{"compound": "ZnVF5", "space_group": "C2/c", "method": "r2SCAN", "energy of formation [eV/atom]": -3.0}
{"compound": "FeCoPd(1 0 0) surface", "space_group": "I4mm, tetragonal", "system": "d_slab = 5.6 Å", "method": "AM05", "calculated band gap [eV]": 0.0}
{"compound": "Mg2SnPCl3", "space_group": "P4/mmm", "method": "PW91", "density of states within about 0.4 eV of the Fermi level [states/eV per atom]": 0.122}
{"compound": "Bi4Sb4Te3Se3", "space_group": "Cm", "method": "LDA", "energy of mixing from Bi8Te3Se3 and Sb8Te3Se3 in the C2/m structure [meV/atom]": 3.628}
{"compound": "Ni2Cu3", "space_group": "C2/m", "method": "PBEsol", "energy of formation [eV/atom]": 0.0}
{"compound": "BiSbSe2Te", "system": "Cl replacing Te in a sheet, sublattice concentration 1/7", "method": "PBEsol", "remark": "doubtful", "work function [eV]": 4.5}
{"compound": "Cd3ZnS4", "space_group": "P-43m", "system": "neutral Cd vacancy, 32-atom cell", "method": "PBEsol", "remark": "doubtful: the moment doesn't fit the electron count, so bands are partly filled on this k-mesh", "calculated widest gap near the Fermi level [eV]": 1.278, "calculated gap between filled and empty levels [eV]": 0.000}
{"compound": "Si3Ge3N8", "space_group": "Cc", "system": "Se substituting for N (site 4 of 8), 1 in 16", "method": "PBEsol", "lattice constant a [Å]": 8.210, "lattice constant b [Å]": 14.45, "lattice constant c [Å]": 5.768, "mean distance from the doped site to its 3 nearest neighbours [Å]": 2.263, "change in volume per atom [%]": 6.916}
{"compound": "Bi2FeAlO6", "space_group": "R3, rhombohedral", "system": "Sn replacing Bi (site 1 of 2), sublattice concentration 1/8", "method": "PBEsol", "remark": "not the ground state", "calculated widest gap near the Fermi level [eV]": 0.577, "calculated gap between filled and empty levels [eV]": 0.043}
{"compound": "Zr2SnMoTe8", "space_group": "P2/m", "method": "r2SCAN", "remark": "not the ground state", "net moment [μB/atom]": 0.1}
{"compound": "BN", "system": "Si substituting for B in a sheet, 25% Si", "method": "LDA", "remark": "doubtful", "ionization energy [eV]": 4.5}
{"compound": "HfSSe", "space_group": "P2_1/m, monoclinic", "system": "2D sheet, N = 3 layers", "method": "LDA", "ionization energy [eV]": 6.0}